low-density amorphous structure of InGaZnO4 at 5.53 grams per cubic centimetre, In atom (neighbours O at 2.05, 2.06, 2.11, 2.18 and 2.49 Å; nearest metal Ga at 3.01 Å; 4.38 Å from the defect) at an O vacancy (charge +1; the missing O was bonded to 2 In and 1 Ga; nearest metals In at 2.0 Å, In at 2.2 Å, Ga at 2.8 Å, Zn at 3.8 Å and Zn at 4.0 Å) by HSE06 on r2SCAN geometries (remark: not checked against measurements; a learned potential made the glass; this method's Ga and In couplings were 30 to 70% too small in two measured radicals; the isotropic part lacks core polarization; this form is never the stable one in HSE06) => A_iso(¹¹⁵In) 96.3 MHz, ¹¹⁵In A-tensor principal value (smallest by absolute value) 94.5 MHz, ¹¹⁵In hyperfine coupling tensor principal component (intermediate in magnitude) 95.7 MHz, principal value of A(¹¹⁵In) with the largest magnitude 98.7 MHz